Crystal, Method, Energy from the start [eV]
"Si: silicon with 2 Pt and 2 H added, structure 5f05d8", PBEsol, -1.09